DFT results

Fe₂TlTe₃ (space group Cmcm), parallel spins
functional: HSEsol
total magnetic moment per atom: 0.96 Bohr magnetons per atom

Cd₂Hg₂ZnSe₅ (space group I4̄m2)
functional: Stillinger-Weber (force field)
elastic modulus C44: 27.76 GPa
ν_VRH: 0.303
v_L (polycrystal): 3.622 km s⁻¹
v_t (polycrystal): 1.925 km s⁻¹
Debye temperature from elastic constants: 214.0 K

Mg₃NiAu₂ (space group P4/mmm)
functional: PBEsol+DMFT
maximum dynamically screened moment of a d shell in the paramagnetic state: 0.065 μB
largest instantaneous d-electron local moment: 0.833 μB
mass enhancement factor: 1.103

WAu4 (space group R-3m)
functional: EAM (force field)
remark: without LO-TO splitting
highest phonon wavenumber at q = 0 (without LO–TO splitting): 135 cm⁻¹

InSH (space group Pm), +2% strain applied along the [001] axis
functional: TPSSh
theoretical band gap: 2.37 eV

BaGe3Te4 (space group Pm)
functional: r2SCAN meta-GGA
strong-absorption onset (α = 10 μm⁻¹): 1.416 eV
R(589 nm): 42.02 %
index of refraction at 589 nm: 4.030
k at 589 nm: 1.582
index of refraction at 193 nm: 1.113
k at 193 nm: 1.918

Mg₄CuPdGe₂ (space group P6̄m2), +1% strain applied along the [11̄00] axis
functional: BEEF-vdW
volume: 18.6 Å³ per atom

C16Cl8N2 (space group P-1)
functional: TASK
theoretical direct gap E_g,dir: 1.392 eV

Ti₅Hf (space group Amm2)
functional: MS-PBEl
N(E) within ~0.2 eV of E_F: 0.988 states/eV per atom

Ni₅RuAl₆ (space group Cmmm)
functional: DFT (PBEsol)
theoretical band gap: 0.00 eV

K4Na2SbBi (space group P-6m2), -2.4% uniaxial strain along [1-100]
functional: r2SCAN meta-GGA
total energy per atom referenced to zero strain: 2.198 meV/atom
uniaxial stress σ (positive in tension): -0.755 GPa

Rb₂GeCl₄ (space group C2/m)
functional: BEEF-vdW
theoretical direct gap E_g,dir: 3.130 eV

Co₂AlSi₂ (space group P3̄m1)
functional: DFT-LDA
elastic modulus C33: 449.1 GPa
elastic modulus C44: 89.46 GPa
ν_VRH: 0.266
v_L (polycrystal): 7.833 km s⁻¹
v_t (polycrystal): 4.426 km s⁻¹
Debye temperature from elastic constants: 645.4 K

Ta₂IrAl₅ (space group C2/m), +2.4% strain applied along the [010] axis
functional: PET-OMat-S (machine-learned potential)
volume: 16.3 Å³ per atom

Sr₃Ge₂O₇ (space group I4/mmm), +1.5% strain applied along the [110] axis
functional: MACE-MPA-0 (machine-learned potential)
total energy per atom referenced to zero strain: 2.028 meV/atom
uniaxial stress σ (positive in tension): 3.394 GPa

BiAs3Se6 (space group P21/m), +0.75% biaxial strain in the (001) plane
functional: HSE06 hybrid DFT
a-axis length: 11.82 Å
lattice constant b: 3.859 Å
c: 12.49 Å
ρ_calc: 5.595 g/cm³
average nearest-neighbour interatomic distance: 2.518 Å
shortest Bi–neighbor distance in the first coordination shell: 2.753 Å